Simulation summary

Ca4P2Te [R-3m] / HSE06 / cell volume per atom: 28.5 Å³/atom
NaCrTiO4 [Pmma] / r2SCAN / maximum atomic magnetic moment μ_max: 2.38 Bohr magnetons / saturation magnetisation μ_0M_s: 0.00 T / min(E_non-FM) − EFM: -12 meV per magnetic atom
NaVSi2O6 pyroxene / r²SCAN+rVV10 / theoretical density: 3.56 g/cm3 / E_hull (compound itself excluded from the hull): -45 meV per atom / cohesive energy: 6.16 eV/atom
Li3MgCo4O8 [R-3m, no. 166] / r²SCAN+U (remark: the magnetic order is undecided) / maximum atomic magnetic moment μ_max: 2.60 Bohr magnetons / saturation magnetisation μ_0M_s: 0.26 T / min(E_non-FM) − EFM: 0.0 meV per magnetic atom
Si4BiAs5 [Cm] / r²SCAN+rVV10 / rigidity modulus: 15 GPa / Young's modulus: 39 GPa
Li11Sm2Ir3 [P4/mmm, no. 123] / r2SCAN (remark: 4f moments left out) / magnetization M: 0.00 μB per atom
chromium sulfide chloride [P-3, no. 147] / r²SCAN+rVV10 (remark: the magnetic order is undecided) / magnetization M: 1.00 μB per atom
ScCr2F7 [C2/m, no. 12] / r²SCAN+U / theoretical density: 3.20 g/cm3 / E_hull (compound itself excluded from the hull): 60 meV per atom
LiV4O5 [P-1, no. 2] / r²SCAN+U / heat of formation: -2.28 eV/atom
NaAgS [Pnma, no. 62] / HSEsol / heat of formation: -0.70 eV/atom
K4Te2(CO3) [P-3m1, no. 164] / r2SCAN / optical dielectric constant calculated with r2SCAN: 3.11
La6OsCd2 [Immm, no. 71] / r2SCAN / heat of formation: -0.23 eV/atom
Tl2Ca2O5 [Cmcm, no. 63] / r2SCAN / heat of formation: -1.87 eV/atom
Cs3TlPb4 [Pmmn, no. 59] / r2SCAN / theoretical density: 5.93 g/cm3 / E_hull (compound itself excluded from the hull): 12 meV per atom / cohesive energy: 2.24 eV/atom
MnAu2O4 [I41/a, no. 88] / r²SCAN+U / theoretical density: 9.96 g/cm3 / E_hull (compound itself excluded from the hull): 92 meV per atom
PbBrF [P4/nmm] / r2SCAN / theoretical density: 7.53 g/cm3 / E_hull (compound itself excluded from the hull): -38 meV per atom / cohesive energy: 3.52 eV/atom